A neutral titanium-on-aluminum antisite (next to 8 Al, 2 Ti and 2 W) in monoclinic Al6WTi (C2/m) (relative to the pure elements, supercell of 24 atoms) was studied in SCAN (remark: doubtful: it includes the strain energy of another functional's geometry), where its formation energy E_f equals -0.10 eV. A neutral Be-on-Ir antisite in LiBeIrCu (F-43m) (32-atom cell, from the pure elements) was studied in PBEsol, where its formation energy E_f equals 1.04 eV. Within r2SCAN, a neutral tungsten-site vacancy (site 1 of 4) in trigonal MoW2N3 (P3m1) (relative to the pure elements, supercell of 48 atoms) (remark: doubtful: it includes the strain energy of another functional's geometry) is found to have a formation energy E_f of 1.15 eV. A neutral germanium-site vacancy (site 5 of 5) in trigonal Sn3Ge5Si4 (P3m1) (relative to the pure elements, supercell of 36 atoms) was studied in PBEsol, where its formation energy E_f equals 0.56 eV. A neutral potassium-site vacancy in rhombohedral ScKSTe (R3m) (relative to the pure elements, supercell of 28 atoms) was studied in PBE, where its formation energy E_f equals 1.79 eV. A neutral hydrogen interstitial in layered CoLiO2 (R-3m) (relative to the pure elements, supercell of 28 atoms) was studied in WC (remark: doubtful: it includes the strain energy of another functional's geometry), where its formation energy E_f equals 1.57 eV. A neutral tellurium-site vacancy (site 2 of 4) in trigonal GeBi4Te7 (P-3m1) (relative to the pure elements, supercell of 36 atoms) was studied in rVV10 (remark: doubtful), where its formation energy E_f equals 2.01 eV. Within AM05, a neutral N vacancy (next to 3 Nb and 3 Ta) in ZrTa2Nb3N6 (Cm) (36-atom cell, from the pure elements) (remark: doubtful: it includes the strain energy of another functional's geometry) is found to have a formation energy E_f of 3.16 eV. A neutral silicon-site vacancy (site 1 of 4) in trigonal SiGe (P3m1) (32-atom supercell, Si-rich conditions) was studied in r2SCAN (remark: doubtful: it includes the strain energy of another functional's geometry), where its formation energy E_f equals 2.92 eV. A neutral Te interstitial in hexagonal GeSb4Te7 (P-3m1) (36-atom cell, from the pure elements) was studied in MACE-MPA-0 (machine-learned potential), where its formation energy E_f equals 1.27 eV. Within MACE-MPA-0 (machine-learned potential), a neutral oxygen-site vacancy (site 4 of 6) in orthorhombic Zr3HfO8 (Amm2) (relative to the pure elements, supercell of 24 atoms) is found to have a formation energy E_f of 6.02 eV. A neutral tellurium-site vacancy (site 3 of 4) in monoclinic SnGe3Te4 (Cm) (relative to the pure elements, supercell of 32 atoms) was studied in LAK (remark: doubtful: it includes the strain energy of another functional's geometry), where its formation energy E_f equals 0.35 eV. A neutral tellurium-on-sulfur antisite (site 5 of 5) in triclinic Mo4Te3S5 (P1) (relative to the pure elements, supercell of 24 atoms) was studied in r2SCAN+rVV10 (remark: doubtful: it includes the strain energy of another functional's geometry), where its formation energy E_f equals 1.18 eV. Within PBE, a neutral lithium interstitial in tetragonal GaInCdSe4 (I-4) (relative to the pure elements, supercell of 35 atoms) is found to have a formation energy E_f of -0.97 eV. A neutral iridium-on-tungsten antisite in tetragonal IrWO4 (I41md) (relative to the pure elements, supercell of 24 atoms) was studied in PBE, where its formation energy E_f equals 2.58 eV. Within LDA, a neutral hafnium-site vacancy in tetragonal ZrHfO4 (P-4m2) (relative to the pure elements, supercell of 24 atoms) (remark: doubtful: it includes the strain energy of another functional's geometry) is found to have a formation energy E_f of 17.74 eV.